Cd<sub>2</sub>Zn<sub>4</sub>S<sub>5</sub>Se (P3m1)
functional: PBEsol
conduction-band effective mass: 0.13 mₑ

Cu<sub>2</sub>CdSiSe<sub>4</sub> (I-42m)
functional: HSE06
conduction-band effective mass: 0.14 mₑ

C<sub>18</sub>H<sub>10</sub>Cl<sub>2</sub>O<sub>2</sub>S<sub>2</sub> (P-1), at 1.5 GPa
functional: rVV10
remark: doubtful
conduction-band effective mass: 4.62 mₑ

NaAg<sub>2</sub>AlBr<sub>6</sub> (Fm-3m)
functional: MS-B86bl
conduction-band effective mass: 0.37 mₑ

CuGa<sub>2</sub>AsS<sub>2</sub> (I-4m2)
functional: r2SCAN
conduction-band effective mass: 0.10 mₑ

CaHfO3 (R-3)
functional: HLE17
conduction-band effective mass: 1.87 mₑ

Ca<sub>3</sub>Al<sub>2</sub>S<sub>5</sub>Se (R3)
functional: AK13
conduction-band effective mass: 1.02 mₑ

rhombohedral Rb₂InBiI₆ (#146)
functional: PBEsol
conduction-band effective mass: 0.22 mₑ

C16H30Si2 (P-1), at 2 GPa
functional: sX-LDA
conduction-band effective mass: 2.73 mₑ

Ag<sub>3</sub>InP<sub>2</sub>O<sub>8</sub> (C2/m)
functional: PBEsol
conduction-band effective mass: 0.45 mₑ

Cs<sub>2</sub>Mg<sub>2</sub>KTlTe<sub>4</sub> (Cm), [100]–[010] shear strain: +4.5%
functional: N12
conduction-band effective mass: 0.39 mₑ

K<sub>7</sub>Li<sub>5</sub>Sb<sub>4</sub>O<sub>16</sub> (P2)
functional: r2SCAN
conduction-band effective mass: 0.46 mₑ

Sn<sub>4</sub>HfS<sub>4</sub>Se<sub>6</sub> (P3m1)
functional: HSE06+D3
conduction-band effective mass: 0.44 mₑ

FrRb<sub>2</sub>Ag<sub>3</sub>Sb<sub>2</sub> (R-3m)
functional: PBEsol
conduction-band effective mass: 0.27 mₑ

HfSn3S8 (P3m1)
functional: rev-vdW-DF2
conduction-band effective mass: 0.48 mₑ

KYbBr3 (Pm-3m), +0.75% biaxial strain in the (111) plane
functional: r2SCAN+SOC
conduction-band effective mass: 0.38 mₑ